Calculated properties

1. Ni6Al5In4 (space group R3, no. 146): r2SCAN meta-GGA (remark: doubtful: it includes the strain energy of another functional's geometry) enthalpy of mixing ΔH_mix from the P-3m1 end members Ni2In3 and Ni2Al3 50.51 meV/atom